Computed values

Formula; Case; Functional; Remark; Activation energy of the vacancy hop relative to that of Hf itself (difference in barriers minus vacancy binding) [eV]
K-for-Hf substitution in amorphous Hf41Si11N48; site-averaged; RPBE on r²SCAN geometries; "not checked against measurements; a learned potential made the glass; some hops differ from the host atom's; only 2 sites gave a value; sites were chosen for an easy hop of the host's atom"; -1.52